Calculated properties

Task: estimate the r²SCAN result for an unsaturated bond on a Ge atom bonded to three other Ge atoms, close to the interface of HfO2 on Ge(001) (0.7 Å into the Ge from interface 2, the lower (001) face of Ge against HfO2, total charge 0, reaction: Ge-H + HF → Ge-F + H2) (remark: one path at one site in one model; an end point may not be fully relaxed; the path dips below its start; not checked against measurements).
Answer: energy of reaction (final minus initial state) 0.24 eV

Task: estimate the r2SCAN+rVV10 result for SiH3(NiPr2) adsorbed on bare β-Si3N4(0001) (coverage 0.67 per nm², reacted: split into SiC6H14N (on N and Si), H (on Si) and 2 × H (on N), 1 Si-H and 2 C-H bonds opened) (remark: not checked against measurements; the surface is metastable, as it has a lower form; other products may be lower).
Answer: reactive adsorption energy relative to the gas-phase molecule (negative = exothermic) -7.48 eV

Task: estimate the PBEsol ΔSCF on r2SCAN geometries result for an O atom (bonded to 4 Al at 1.82 to 2.16 Å; 2.8 Å into the amorphous Al2O3 from the electrode's outer plane) in a stack of amorphous Al2O3 between Pt(111) electrodes (remark: atoms' shifts narrowly missed their lab check; one small model of the interface; the shift's zero is unsure by a few tenths of an eV).
Answer: O 1s binding energy shift relative to the average in amorphous Al2O3 at 3 to 5.5 Å from the metal -0.14 eV, initial-state O 1s binding-energy shift, referenced to the average in the a-Al2O3 at 3–5.5 Å from the metal 0.29 eV and total minus initial-state O 1s core-level shift (both relative to the mean line in amorphous Al2O3 at 3 to 5.5 Å from the metal) -0.43 eV

Task: estimate the optB88-vdW//rev-vdW-DF2 result for the reaction SiFI2* → SiI2* + F* on Ni/Si-terminated NiSi(010) (axes b < a < c) (remark: the same calculation in rev-vdW-DF2 missed its lab check; further bonds break past the saddle).
Answer: intrinsic activation energy of the surface step, from the adsorbed reactant 0.47 eV

Task: estimate the LAK on r2SCAN geometries result for an O atom (bonded to 1 Ga and 2 Zn; 2.75 Å from the defect) at an O vacancy (charge +2; the missing O was bonded to 4 Zn; nearest metals Zn at 2.3 Å, Zn at 2.5 Å, Zn at 2.7 Å, Zn at 2.7 Å and Ga at 3.3 Å) in non-crystalline Ga-Zn oxide of metal composition Ga:Zn = 1:1 (remark: such values missed their lab check; a learned potential made the glass).
Answer: ¹⁷O quadrupole coupling constant (C_Q) 5.42 MHz

Task: estimate the RPBE on r2SCAN geometries result for diffusion of interstitial Au in ruthenium monosilicide (space group Pm-3m, cubic) (remark: not checked against measurements; sensitive to the numerical settings).
Answer: Em (3D) 1.11 eV and solution energy at the highest saddle point, relative to bulk Au 8.95 eV

Q: What does harmonic transition-state theory on rev-vdW-DF2 give for the reaction RhCl(CO)2* → RhCl(CO)* + CO* on Rh(211) precovered with 10.3 B per nm² (1.07 nm² cell) (remark: this method missed its lab check on clean surfaces' barriers; may be too fast, as any rise to the separated fragments isn't counted)?
A: The base-10 logarithm of the reactive sticking coefficient at 300 °C is 0.0.

Q: What does BEEF-vdW on rev-vdW-DF2 geometries give for an ordered monolayer of the carboxylic acid C12H24O3 (R-COOH → RCOO* + ½ H2, R = 11-hydroxyundecyl) on clean Ta(110) (3.72 molecules per nm², 2 per cell) (remark: not checked against measurements)?
A: The work function of the surface without the monolayer is 5.01 eV.

Task: estimate the HSE06 on r2SCAN geometries result for Be on In's site at the P core of the perfect 60° dislocation in InP (space group F-43m) (Burgers vector 1/2⟨110⟩, line along ⟨110⟩, glide plane (111), core structure: glide set, with a 5/7 ring and a single period, one defect per 16.7 Å of line) (remark: not checked against measurements).
Answer: thermodynamically stable defect charge state at the core, EF at 63% of the band gap above the VBM 1 e and equilibrium charge state q in the bulk for EF = E_VBM + 63% of Eg -1 e

Q: What does r2SCAN molecular dynamics give for the recoil ejection of F from the surface of amorphous HfO2 with 6.7 OH per nm², then modified (added HF: 0.8 per nm²) (kick along the outward normal to the F atom, which has 1 F-Hf bond to the surface and lies 0.48 Å below the highest atom, 1.19 nm² cell at 0 K, one trajectory after a recoil of 8.904 eV) (remark: the fragment may still share charge with the slab where its flight was stopped; a learned potential made the glass)?
A: The net potential-energy increase ΔEp after 5.79 fs is 1.06 eV, the net potential-energy increase ΔEp after 12.06 fs is 2.34 eV, the net potential-energy increase ΔEp after 17.75 fs is 3.13 eV, the net potential-energy increase ΔEp after 25.09 fs is 3.88 eV, the net potential-energy increase ΔEp after 33 fs is 4.46 eV and the net potential-energy increase ΔEp after 39.98 fs is 4.83 eV.

Task: estimate the HSE06 result for Hf-site Au in ordered Hf0.5Zr0.5O2 (space group Pc, monoclinic) (net spin 0 μB at charge +1 and 1 μB at charge 0) (remark: such values missed their lab check).
Answer: E(q = +1, Req of q = 0) − E(q = +1, Req of q = +1) 1.38 eV, Huang–Rhys S of the final charge state +1 after a vertical transition at the geometry of charge state 0 36, accepting-mode phonon energy ħΩ for charge state +1, along the +1/0 configuration coordinate 33 meV, E(q = 0, Req of q = +1) − E(q = 0, Req of q = 0) 1.68 eV, Huang–Rhys S of the final charge state 0 after a vertical transition at the geometry of charge state +1 60 and accepting-mode phonon energy ħΩ for charge state 0, along the +1/0 configuration coordinate 25 meV

Q: What does PBEsol + Kubo-Greenwood give for randomly distributed Ga_Ir substitutional defects in iridium (space group Fm-3m, cubic) (2.9 per 100 lattice sites, atoms at rest, averaged over directions)?
A: The residual resistivity ρ0 is 11.5 uOhm cm and the ρ_res/c (c = defect concentration) is 4.0 μΩ cm per % of sites.

Q: What does optB88-vdW//rev-vdW-DF2 give for the surface reaction CH3OH(ads) → CH2OH(ads) + H(ads) on Cp-covered Ru(10-15) (1.8 Cp nm⁻²) (1.69 nm² cell) (remark: the same calculation in rev-vdW-DF2 missed its lab check on clean surfaces' barriers; the barrier may be too high, as the path starts above the reactants' lowest state; any barrier to entering the layer is left out)?
A: The TS energy vs. gas-phase reactant is -0.06 eV.

Q: What does RPBE give for S-site N complexed with S-site N in 2H-tungsten disulfide (space group P63/mmc, hexagonal) (2H polytype, at the measured lattice, charge 0, Cs symmetry, local vibrational mode: the highest of 8, shared by the defect's N and N)?
A: The harmonic frequency ω is 608 1/cm.

Task: estimate the DD-PBE0 on HSE06 geometries result for Al-site Hg in wurtzite aluminum nitride (space group P63mc, hexagonal) (charge +1, spin 1, about Cs symmetry, nucleus: Al with 4 N at 1.87 to 1.90 Å, 3.84 Å from the atom with the most spin, mean of 2 alike) (remark: the isotropic part lacks core polarization).
Answer: isotropic component of the aluminum-27 hyperfine interaction -3.57 MHz and ²⁷Al dipolar hyperfine coupling b (A∥ = a_iso + 2b) 0.52 MHz

Q: What does r²SCAN give for a Ga atom (bonded to 4 O at 1.84 to 1.89 Å) in non-crystalline In-Ga oxide of metal composition In:Ga = 1:1 (defect-free, quenched sample 8) (remark: such values missed their lab check; a learned potential made the glass)?
A: The C_Q (e²qQ/h) of ⁷¹Ga is 19.2 MHz and the asymmetry parameter of the nuclear quadrupole interaction is 0.35.

Task: estimate the RPBE ΔSCF on r2SCAN+rVV10 geometries result for an N atom (in C6H18N3Zr; bonded to 2 C and Zr; accepting an H bond from N; one of 3 alike) of the adsorbed product of the step N-H* + Zr(NMe2)4 → N-Zr(NMe2)3* + HNMe2 on TiN(111), with a full layer of NH in the places of the next N (coverage 1.08 per nm²) (remark: not checked against measurements; an idealized termination; the product may have lower forms; the hole is probably overscreened in this small cell).
Answer: N 1s BE shift (adsorbate-free surface WF added, ref. N bonded to 2 C and Zr in TDMAZ gas) -2.42 eV

Q: What does HSE06 ΔSCF on r2SCAN geometries give for O-site N complexed with Al-site Hf in rhombohedral lanthanum aluminate (charge +2, atom: N with 1 O at 1.55 Å, 1 Al at 1.91 Å, 1 Hf at 2.13 Å and 4 La at 2.48 to 3.31 Å, part of the defect) (remark: such values missed their lab check)?
A: The N 1s XPS chemical shift vs. N on the O site (q = -1) is 3.81 eV.

Task: estimate the r2SCAN-D4//ωB97X-D3(BJ) result for the gas-phase addition of HI to MoOCl3 to form Mo(OH)Cl3I (remark: not checked against measurements).
Answer: ΔrH(298 K) -12.6 kJ/mol

Q: What does r2SCAN+rVV10 give for the reaction In-O + NH3 → In-NH2 + H-O of one molecule with one In-O bond in InGaZnO4 with an amorphous structure (lowest found in a search over such bonds) (remark: barely checked against measurements; a learned potential made the glass; probably about 0.2 eV too low, to judge by coupled cluster on molecules; the search is unsure in glasses with a metal)?
A: The energy of the transition state with respect to the separated reactants (free molecule and glass) is 0.68 eV.

Q: What does r²SCAN give for an In atom (with a share of the trapped electrons; neighbours O at 2.12, 2.19 and 2.29 Å; nearest metal Zn at 2.90 Å; 3.8 Å from the defect) at interstitial H (charge -1; as a hydroxyl; nearest metals Zn at 2.3 Å, Zn at 2.5 Å, In at 2.8 Å, Zn at 3.3 Å and In at 3.3 Å) in amorphous In-Zn oxide (In:Zn = 1:1) (remark: such values missed their lab check, which had only other elements; a learned potential made the glass; it may ionize in a larger cell; metals trap two of the electrons, and in HSE06 such forms are almost never as stable as charge +1)?
A: The nuclear quadrupole interaction constant C_Q(¹¹⁵In) is 233 MHz and the asymmetry parameter of the nuclear quadrupole interaction is 0.72.

Task: estimate the r²SCAN result for Fe_Ga near the a-Al2O3/a-InGa3Zn2O8 interface (0.4 Å into the amorphous InGa3Zn2O8 from interface 1, at a site bonded to 4 O) (remark: one site in one model; includes a wider rearrangement of the stack; not converged with the cell's size; an unsure charge correction).
Answer: disproportionation energy U_eff for 2 D^q → D^(q+1) + D^(q−1), q = +2 0.47 eV, disproportionation energy U_eff for 2 D^q → D^(q+1) + D^(q−1), q = +1 0.49 eV and disproportionation energy U_eff for 2 D^q → D^(q+1) + D^(q−1), q = 0 1.22 eV

Q: What does transition-state theory with Eckart tunneling on ωB97M-V//ωB97X-D3(BJ) give for the gas-phase protolysis TiBr4 + CH3CH2OH → Ti(CH3CH2O)Br3 + HBr (remark: this method missed its lab check on rates)?
A: The log10 k_HPL at 100 °C (k in cm³/molecule/s) is -16.6, the log10 k_HPL at 200 °C (k in cm³/molecule/s) is -16.1, the log10 k_HPL at 300 °C (k in cm³/molecule/s) is -15.7 and the log10 k_HPL at 400 °C (k in cm³/molecule/s) is -15.5.

Task: estimate the r2SCAN on HSE06 geometries result for Ti-site Hg in rutile titanium dioxide (space group P42/mnm, tetragonal) (charge -1, spin 1/2, about Ci symmetry, nucleus: Ti with 6 O at 1.83 to 2.00 Å, 3.0 Å from the atom with the most spin, mean of 2 alike) (remark: this charge is never the stable one).
Answer: ⁴⁷Ti quadrupolar coupling constant 29.1 MHz and spin-up minus spin-down electron count in the atom's Voronoi cell -0.009 electrons